* V2OF5 [No. 7]: r2SCAN+U shifted to the HSE06 gap onset of direct absorption at 1 per μm 2.85 eV, calculated onset above band gap 0.19 eV, onset of direct absorption at 10 per μm 3.10 eV, direct absorption at 589 nm 0.00 per μm, efficiency of an ideal solar cell 0.5 μm thick by direct absorption 5.8 %
* VOF2 [No. 9]: r2SCAN+U shifted to the HSE06 gap onset of direct absorption at 1 per μm 4.55 eV, calculated onset above band gap 0.88 eV, onset of direct absorption at 10 per μm 5.70 eV, direct absorption at 589 nm 0.00 per μm, efficiency of an ideal solar cell 0.5 μm thick by direct absorption 0.2 %
* Li4HoEr3S8 [No. 166]: r2SCAN shifted to the HSE06 gap (remark: 4f levels left out) onset of direct absorption at 1 per μm 3.94 eV, calculated onset above band gap 1.03 eV, onset of direct absorption at 10 per μm 4.00 eV, direct absorption at 589 nm 0.00 per μm, efficiency of an ideal solar cell 0.5 μm thick by direct absorption 0.1 %
* YAcNpO6 [No. 163]: r2SCAN shifted to the HSE06 gap onset of direct absorption at 1 per μm 4.01 eV, calculated onset above band gap 0.06 eV, onset of direct absorption at 10 per μm 4.97 eV, direct absorption at 589 nm 0.00 per μm, efficiency of an ideal solar cell 0.5 μm thick by direct absorption 0.0 %
* LuSeI [No. 59]: r2SCAN+rVV10 shifted to the HSE06 gap onset of direct absorption at 1 per μm 3.69 eV, calculated onset above band gap 0.72 eV, onset of direct absorption at 10 per μm 3.85 eV, direct absorption at 589 nm 0.00 per μm, efficiency of an ideal solar cell 0.5 μm thick by direct absorption 0.7 %
* NaCuF2 [No. 166]: r2SCAN shifted to the HSE06 gap onset of direct absorption at 1 per μm 5.66 eV, calculated onset above band gap 2.07 eV, onset of direct absorption at 10 per μm 5.71 eV, direct absorption at 589 nm 0.00 per μm, efficiency of an ideal solar cell 0.5 μm thick by direct absorption 0.0 %
* K2LaPrO4 [P2/m]: r2SCAN shifted to the HSE06 gap (remark: 4f levels left out) onset of direct absorption at 1 per μm 5.14 eV, calculated onset above band gap 0.12 eV, onset of direct absorption at 10 per μm 5.51 eV, direct absorption at 589 nm 0.00 per μm, efficiency of an ideal solar cell 0.5 μm thick by direct absorption 0.0 %
* BaSi(PO4)2 [No. 166]: r2SCAN shifted to the HSE06 gap onset of direct absorption at 1 per μm 7.45 eV, calculated onset above band gap 0.95 eV, onset of direct absorption at 10 per μm 7.94 eV, direct absorption at 589 nm 0.00 per μm, efficiency of an ideal solar cell 0.5 μm thick by direct absorption 0.0 %
* LiPbPuO5 [C2/c]: r2SCAN shifted to the HSE06 gap onset of direct absorption at 1 per μm 2.88 eV, calculated onset above band gap 0.05 eV, onset of direct absorption at 10 per μm 3.25 eV, direct absorption at 589 nm 0.00 per μm, efficiency of an ideal solar cell 0.5 μm thick by direct absorption 5.9 %
* Cs3V4O8(TeO3)2Cl [No. 58]: r2SCAN+U shifted to the HSE06 gap onset of direct absorption at 1 per μm 3.41 eV, calculated onset above band gap 0.03 eV, onset of direct absorption at 10 per μm 3.50 eV, direct absorption at 589 nm 0.00 per μm, efficiency of an ideal solar cell 0.5 μm thick by direct absorption 1.5 %
* PdSeO3 [No. 62]: r2SCAN shifted to the HSE06 gap onset of direct absorption at 1 per μm 3.29 eV, calculated onset above band gap 0.46 eV, onset of direct absorption at 10 per μm 3.49 eV, direct absorption at 589 nm 0.00 per μm, efficiency of an ideal solar cell 0.5 μm thick by direct absorption 2.1 %
* Cs3K2TlBr6 [No. 12]: r2SCAN+rVV10 shifted to the HSE06 gap onset of direct absorption at 1 per μm 4.72 eV, calculated onset above band gap 0.09 eV, onset of direct absorption at 10 per μm 5.34 eV, direct absorption at 589 nm 0.00 per μm, efficiency of an ideal solar cell 0.5 μm thick by direct absorption 0.0 %
* Li2HfN2 [No. 164]: r2SCAN shifted to the HSE06 gap onset of direct absorption at 1 per μm 3.86 eV, calculated onset above band gap 0.93 eV, onset of direct absorption at 10 per μm 3.94 eV, direct absorption at 589 nm 0.00 per μm, efficiency of an ideal solar cell 0.5 μm thick by direct absorption 0.1 %
* C14H13AgN2O10 [P-1]: r2SCAN+rVV10 shifted to the HSE06 gap onset of direct absorption at 1 per μm 3.60 eV, calculated onset above band gap 0.04 eV, onset of direct absorption at 10 per μm 4.59 eV, direct absorption at 589 nm 0.00 per μm, efficiency of an ideal solar cell 0.5 μm thick by direct absorption 0.7 %
* CsBCl3 [No. 58]: r2SCAN+rVV10 shifted to the HSE06 gap onset of direct absorption at 1 per μm 6.29 eV, calculated onset above band gap 0.09 eV, onset of direct absorption at 10 per μm 6.48 eV, direct absorption at 589 nm 0.00 per μm, efficiency of an ideal solar cell 0.5 μm thick by direct absorption 0.0 %
* Cs2TlMgCl5 [No. 71]: r2SCAN+rVV10 shifted to the HSE06 gap onset of direct absorption at 1 per μm 5.44 eV, calculated onset above band gap 0.11 eV, onset of direct absorption at 10 per μm 6.03 eV, direct absorption at 589 nm 0.00 per μm, efficiency of an ideal solar cell 0.5 μm thick by direct absorption 0.0 %
* C18H13BrN2O [No. 2]: r2SCAN+rVV10 shifted to the HSE06 gap onset of direct absorption at 1 per μm 3.74 eV, calculated onset above band gap 0.12 eV, onset of direct absorption at 10 per μm 3.74 eV, direct absorption at 589 nm 0.00 per μm, efficiency of an ideal solar cell 0.5 μm thick by direct absorption 0.4 %
* (NH4)2(N2H6)(SO4)2 [No. 2]: r2SCAN+rVV10 shifted to the HSE06 gap onset of direct absorption at 1 per μm 8.44 eV, calculated onset above band gap 1.05 eV, onset of direct absorption at 10 per μm 9.36 eV, direct absorption at 589 nm 0.00 per μm, efficiency of an ideal solar cell 0.5 μm thick by direct absorption 0.0 %
* SrHoIO6 [No. 163]: r2SCAN shifted to the HSE06 gap (remark: 4f levels left out) onset of direct absorption at 1 per μm 5.09 eV, calculated onset above band gap 0.56 eV, onset of direct absorption at 10 per μm 5.53 eV, direct absorption at 589 nm 0.00 per μm, efficiency of an ideal solar cell 0.5 μm thick by direct absorption 0.0 %
* Ce2I3Cl3 [No. 174]: r2SCAN+U shifted to the HSE06 gap onset of direct absorption at 1 per μm 3.74 eV, calculated onset above band gap 0.07 eV, onset of direct absorption at 10 per μm 4.94 eV, direct absorption at 589 nm 0.00 per μm, efficiency of an ideal solar cell 0.5 μm thick by direct absorption 0.3 %
* C10H14N8O4S2 [No. 14]: r2SCAN+rVV10 shifted to the HSE06 gap onset of direct absorption at 1 per μm 5.07 eV, calculated onset above band gap 0.08 eV, onset of direct absorption at 10 per μm 5.25 eV, direct absorption at 589 nm 0.00 per μm, efficiency of an ideal solar cell 0.5 μm thick by direct absorption 0.0 %
* V3OF11 [No. 1]: r2SCAN+U+rVV10 shifted to the HSE06 gap onset of direct absorption at 1 per μm 3.56 eV, calculated onset above band gap 0.05 eV, onset of direct absorption at 10 per μm 4.09 eV, direct absorption at 589 nm 0.00 per μm, efficiency of an ideal solar cell 0.5 μm thick by direct absorption 1.0 %
* TaHS2 [No. 160]: r2SCAN+rVV10 shifted to the HSE06 gap onset of direct absorption at 1 per μm 2.91 eV, calculated onset above band gap 0.17 eV, onset of direct absorption at 10 per μm 3.43 eV, direct absorption at 589 nm 0.00 per μm, efficiency of an ideal solar cell 0.5 μm thick by direct absorption 5.2 %
* KBaNbS4 [No. 62]: r2SCAN+rVV10 shifted to the HSE06 gap onset of direct absorption at 1 per μm 3.02 eV, calculated onset above band gap 0.05 eV, onset of direct absorption at 10 per μm 3.31 eV, direct absorption at 589 nm 0.00 per μm, efficiency of an ideal solar cell 0.5 μm thick by direct absorption 4.2 %
* MnGe(SO4)3 [No. 161]: r2SCAN+U shifted to the HSE06 gap onset of direct absorption at 1 per μm 5.37 eV, calculated onset above band gap 1.69 eV, onset of direct absorption at 10 per μm 6.82 eV, direct absorption at 589 nm 0.00 per μm, efficiency of an ideal solar cell 0.5 μm thick by direct absorption 0.1 %
* Ba3Hf2O7 [No. 139]: r2SCAN shifted to the HSE06 gap onset of direct absorption at 1 per μm 5.34 eV, calculated onset above band gap 0.16 eV, onset of direct absorption at 10 per μm 6.06 eV, direct absorption at 589 nm 0.00 per μm, efficiency of an ideal solar cell 0.5 μm thick by direct absorption 0.0 %
* SrSnGeO5 [No. 15]: r2SCAN shifted to the HSE06 gap onset of direct absorption at 1 per μm 4.83 eV, calculated onset above band gap 0.48 eV, onset of direct absorption at 10 per μm 5.52 eV, direct absorption at 589 nm 0.00 per μm, efficiency of an ideal solar cell 0.5 μm thick by direct absorption 0.0 %
* hexagonal Tb2O3: r2SCAN shifted to the HSE06 gap (remark: 4f levels left out) onset of direct absorption at 1 per μm 5.98 eV, calculated onset above band gap 0.32 eV, onset of direct absorption at 10 per μm 6.19 eV, direct absorption at 589 nm 0.00 per μm, efficiency of an ideal solar cell 0.5 μm thick by direct absorption 0.0 %
* jervisite (NaScSi2O6): r2SCAN shifted to the HSE06 gap onset of direct absorption at 1 per μm 7.24 eV, calculated onset above band gap 0.18 eV, onset of direct absorption at 10 per μm 7.49 eV, direct absorption at 589 nm 0.00 per μm, efficiency of an ideal solar cell 0.5 μm thick by direct absorption 0.0 %
* BeCrSnF6 [No. 1]: r2SCAN+U+rVV10 shifted to the HSE06 gap onset of direct absorption at 1 per μm 4.12 eV, calculated onset above band gap 0.17 eV, onset of direct absorption at 10 per μm 6.35 eV, direct absorption at 589 nm 0.00 per μm, efficiency of an ideal solar cell 0.5 μm thick by direct absorption 0.0 %
* Na2TiGeO5 [No. 129]: r2SCAN shifted to the HSE06 gap onset of direct absorption at 1 per μm 5.72 eV, calculated onset above band gap 0.39 eV, onset of direct absorption at 10 per μm 6.17 eV, direct absorption at 589 nm 0.00 per μm, efficiency of an ideal solar cell 0.5 μm thick by direct absorption 0.0 %
* RbAsIF3 [No. 2]: r2SCAN shifted to the HSE06 gap onset of direct absorption at 1 per μm 4.42 eV, calculated onset above band gap 0.01 eV, onset of direct absorption at 10 per μm 4.61 eV, direct absorption at 589 nm 0.00 per μm, efficiency of an ideal solar cell 0.5 μm thick by direct absorption 0.0 %